With r2SCAN+rVV10, we obtain for NdDyH2I4 (P-6m2) (remark: 4f levels left out) a theoretical energy gap of 3.1 eV. Calculations on BiFeSbO6 (P-3) with r2SCAN+U yield a nearest-neighbour bond length d(Fe–O) of 1.95 angstrom, a nearest-neighbour bond length d(Sb–O) of 1.96 angstrom and a nearest-neighbour bond length d(Bi–O) of 2.16 angstrom.